GeSi4C in Imm2, #44, neutral Va_{C}, 30-atom supercell, referenced to the pure elements by DFT (LDA) → formation energy E_f -0.17 eV
L21 LuAu2In, Pb_{In}, 1 out of 8 by PET-OMat-S (machine-learned potential) → energy of substitution 0.67 eV